DFT results

[HSE06 with spin-orbit coupling where it matters, averaged at 300 K, over all directions] LaZn3As3 (Pnma, orthorhombic): average hole effective mass (HSE06) = 0.42 m_0
[HSE06 with spin-orbit coupling where it matters, averaged at 300 K, over all directions] Ca3Hg2Se5 (I-4m2, tetragonal): average hole effective mass (HSE06) = 1.40 m_0
[HSE06 with spin-orbit coupling where it matters, averaged at 300 K, over all directions] Mg2Sn2As3P (C2): average hole effective mass (HSE06) = 0.49 m_0
[HSE06 with spin-orbit coupling where it matters, averaged at 300 K, over all directions] GeAs4Se8 (F-43m, cubic): average hole effective mass (HSE06) = 0.57 m_0